r²SCAN gives antiperovskite Ni3InC a ΔH_f of -0.05 eV/atom.
r²SCAN predicts that ZnSiAsP in Pmm2 has a ΔH_f of -0.29 eV/atom.
r²SCAN predicts that TiSnSb in Fddd has a ΔH_f of -0.29 eV/atom.
r²SCAN gives LiTi3In2 in P4/mmm a ΔH_f of -0.17 eV/atom.
r2SCAN+rVV10 predicts that Ca3PbF4 in P4/mmm has a ΔH_f of -3.38 eV/atom.
r²SCAN gives Ba2AlNbO6 in P-3m1 a ΔH_f of -3.22 eV/atom.
r²SCAN predicts that Na5Pb2H in Immm has a ΔH_f of -0.19 eV/atom.
HSE06 gives Ra2SrF6 in P-3m1 a ΔH_f of -3.94 eV/atom.
r²SCAN predicts that CsK2CuSi4 in Ama2 has a ΔH_f of -0.10 eV/atom.
r²SCAN predicts that Sr3Zn3Sb4 in I-43d has a ΔH_f of -0.75 eV/atom.
HSE06 predicts that NaZnPS4 in I-4 has a ΔH_f of -0.73 eV/atom.
r²SCAN predicts that Hf2NbN3 in P-3m1 has a ΔH_f of -1.64 eV/atom.